Na2Fe3O4N (P21) / DFT-r2SCAN / maximum magnetic moment on an individual atom 3.51 μ_B / magnetization 0.00 T / FM stabilisation energy against the most favourable competing order -552.9 meV per magnetic atom
CsMnF<sub>4</sub> (P-62m) / r2SCAN+U / maximum magnetic moment on an individual atom 3.26 μ_B / magnetization 0.00 T / FM stabilisation energy against the most favourable competing order -34 meV per magnetic atom [experimental value: CsMnF4 (phase not stated): ordered moment 4.04 μB (powder, for Mn, neutron diffraction)]
KMn<sub>4</sub>O<sub>8</sub> (C2/m) / r2SCAN+U (remark: the magnetic order is undecided) / maximum magnetic moment on an individual atom 3.32 μ_B / magnetization 0.31 T / FM stabilisation energy against the most favourable competing order -6 meV per magnetic atom
CsCrCl3 (C2221) / r2SCAN+rVV10 / maximum magnetic moment on an individual atom 3.43 μ_B / magnetization 0.00 T / FM stabilisation energy against the most favourable competing order -21 meV per magnetic atom [experimental value: CsCrCl3 (phase not stated): ordered moment 3.2 μB (for Cr, neutron diffraction)]
Li<sub>2</sub>MnF<sub>5</sub> (P-1) / r2SCAN+rVV10 / maximum magnetic moment on an individual atom 3.19 μ_B / magnetization 0.53 T / FM stabilisation energy against the most favourable competing order 0.0 meV per magnetic atom
ThMnOsGe2 (I-4m2) / DFT-r2SCAN / maximum magnetic moment on an individual atom 3.40 μ_B / magnetization 0.00 T / magnitude of the spin polarization at the Fermi level 0.0 % / FM stabilisation energy against the most favourable competing order -59 meV per magnetic atom
Nb2VAu (Ama2) / DFT-PBE / maximum magnetic moment on an individual atom 0.80 μ_B / magnetization 0.19 T / magnitude of the spin polarization at the Fermi level 36 % / FM stabilisation energy against the most favourable competing order 20 meV per magnetic atom
PtGa<sub>2</sub>WO<sub>6</sub> (Cmmm) / DFT-r2SCAN / maximum magnetic moment on an individual atom 0.63 μ_B / magnetization 0.00 T / magnitude of the spin polarization at the Fermi level 0.0 % / FM stabilisation energy against the most favourable competing order -47 meV per magnetic atom
GdU4N5 (P21/m) / DFT-r2SCAN (remark: the magnetic order is undecided) / maximum magnetic moment on an individual atom 6.92 μ_B / magnetization 0.00 T / magnitude of the spin polarization at the Fermi level 0.0 % / FM stabilisation energy against the most favourable competing order -3 meV per magnetic atom
NbSeI (F-43m) / optB86b-vdW (remark: the magnetic order is undecided) / maximum magnetic moment on an individual atom 0.38 μ_B / magnetization 0.07 T / FM stabilisation energy against the most favourable competing order 0.0 meV per magnetic atom
LiTiCl<sub>3</sub> (R3c) / r2SCAN+U+rVV10 / maximum magnetic moment on an individual atom 1.57 μ_B / magnetization 0.23 T / FM stabilisation energy against the most favourable competing order 3.4 meV per magnetic atom
LiNi2FeO4 (P2/c) / DFT-HSE06 / maximum magnetic moment on an individual atom 4.00 μ_B / magnetization 0.81 T / FM stabilisation energy against the most favourable competing order -83 meV per magnetic atom
Mg<sub>2</sub>Co<sub>3</sub>O<sub>5</sub> (P-1) / r2SCAN+U / maximum magnetic moment on an individual atom 2.61 μ_B / magnetization 0.73 T / FM stabilisation energy against the most favourable competing order -25 meV per magnetic atom
Hg4FeSe5 (Cm) / DFT-r2SCAN (remark: the magnetic order is undecided) / maximum magnetic moment on an individual atom 3.37 μ_B / magnetization 0.00 T / magnitude of the spin polarization at the Fermi level 0.0 %
AgFeCl5 (C2/m) / r2SCAN+rVV10 / maximum magnetic moment on an individual atom 3.72 μ_B / magnetization 0.23 T / FM stabilisation energy against the most favourable competing order 10 meV per magnetic atom
NbMoCl<sub>6</sub> (P1) / r2SCAN+U+rVV10 (remark: the magnetic order is undecided) / maximum magnetic moment on an individual atom 1.84 μ_B / magnetization 0.00 T / FM stabilisation energy against the most favourable competing order -58 meV per magnetic atom